DFT-r2SCAN predicts that the vacancy–H complex (V_Ge–H_i) in hexagonal GeO2 (charge -1, C1 symmetry, atom: the defect's O, with 1 O and 1 Ge as neighbours) has a valence angle ∠(O–O–Ge) of 111 °.